Calculated properties

STF-type SiO2 at 330 K and 1.5 bar, 10% SF6 in N2, emptied to 0.02 bar
functional: PBE-D4
share released: 1.80 %